[r2SCAN] melt-quenched amorphous InGaZnO4 (quench rate 3 K/ps), O atom (bonded to 2 In, 1 Ga and 1 Zn; 2.53 Å from the defect) at interstitial H (charge -1; as H on metal; nearest metals Zn at 1.8 Å, In at 1.9 Å, Zn at 2.5 Å, In at 3.4 Å and Zn at 3.5 Å) (remark: not checked against measurements; a learned potential made the glass; usually not the lowest form at this charge; includes a lasting rearrangement of the glass; without the cell's charged background, about 0.2 eV higher per unit of positive charge; with the core hole its sign may differ): initial-state O 1s core-level shift (CLS) from the mean O binding energy in the defect-free film = -0.05 eV, initial-state O 1s core-level binding energy shift relative to the same atom in the defect-free structure = -0.25 eV